Computed values

tetragonal BaRh2SnGe (I4mm, #107) by r²SCAN → atomic volume 22.9 Å³/atom
hexagonal LuCuSn (P63mc, #186) by r²SCAN → bulk modulus B0 89 GPa
hexagonal zinc titanium nitride (ZnTiN2) (P63mc, #186) by HSE → formation energy from the elements -0.91 eV atom⁻¹
cubic Fe2MnGa (Fm-3m, #225) by GGA-PBE → atomic volume 11.5 Å³/atom